DFT results

Formula & Space group & Case & Functional & Remark & Shortest Ba–O bond length, q = +1 [Å] & Δr(Ba) from the lattice site, q = +1 [Å] \\
\hline
Aurivillius-phase strontium bismuth tantalate & Cmc2_1 & barium incorporated on the strontium sublattice (BaSr) & DFT-r2SCAN & this charge state isn't settled & 2.64 & 0.04 \\